formula  symmetry  case  theory  result
orthorhombic UO₂Br  Cmcm, no. 63  [100] axis strained uniaxially by +1.6%  rVV10  maximum site-projected spin moment 0.878 μB; E(ε) − E(0) 5.485 meV atom⁻¹; axial stress under uniaxial loading (tensile positive) 5.108 GPa
rhombohedral Ca₄S₃  R3̄m, no. 166  -  r2SCAN meta-GGA  unit-cell edge length a 4.004 angstrom; lattice parameter c 39.41 angstrom; density ρ 2.336 g/cm^3; mean NN distance 2.835 angstrom